First-principles data

PET-OMAD-S (machine-learned potential) predicts that the neutral carbon interstitial ($\mathrm{C_{i}}$) in ScSe$_8$Zr$_4$ (#166) (26-atom simulation cell, with respect to the elemental phases) has a formation energy E$_f$ of 2.2 eV.
HSE06 gives a neutral vacancy on the calcium sublattice ($\mathrm{V_{Ca}}$) in As$_2$CaPd (#11) (32-atom simulation cell, with respect to the elemental phases) (remark: doubtful: it includes the strain energy of another functional's geometry) a formation energy E$_f$ of 3.7 eV.